First-principles data

an O vacancy near the interface of amorphous ZrO2 on amorphous SiO2, 3.0 Å into the amorphous ZrO2 from interface 2, at a site bonded to 4 Zr
functional: TASK
remark: one site in one model; one charge is only metastable; the glass itself may hold the carrier; a lower structure may be missing; the same calculation in HSE06 missed its lab check
(+2/+1) charge transition level above the VBM of amorphous ZrO2: 4.69 eV

O vacancy with 2 neighboring O replaced by 2 N, near the a-ZrO2/a-Al2O3 interface, in the amorphous Al2O3, 0.1 Å away from interface 1
functional: TASK
remark: one site in one model; a metastable level in HSE06; involves a charge at which two N have bonded as N2 or its anion; a nearby site is lower; a lower state of another sort isn't counted; includes a wider rearrangement of the stack; an unsure charge correction; the same calculation in HSE06 missed its lab check
(+6/+5) charge transition level above the VBM of amorphous ZrO2: 1.34 eV